Calculated properties

Formula  Theory  Remark  Result
the gas-phase reaction Hf(iBu)(NMe2)3 → HfH(NMe2)3 + Me2C=CH2  r2SCAN-D4//PBE0-D3(BJ)  not checked against measurements  ΔH‡ (298 K), one step 117.1 kJ mol⁻¹
gas-phase reaction SiHMe(OEt)2 + H2O → SiH(OH)(OEt)2 + CH4  r2SCAN-D4//PBE0-D3(BJ)  not checked against measurements; the barrier from the reactants' complex may be much higher  ΔH^‡ at 298 K for one step, referenced to isolated reactants 144.9 kJ mol⁻¹